DFT results

With HSE12s, we obtain for Fe4Pt3Ni in C2/m (remark: doubtful: the run may have ended in a false, metastable or unconverged electronic or spin state) a mean density of states in a window of roughly ±0.4 eV centred on E_F of 0.388 states/eV per atom, a spin polarization P close to the Fermi level of -53.64 % and a highest spin magnetic moment among all atomic sites of 3.523 μB.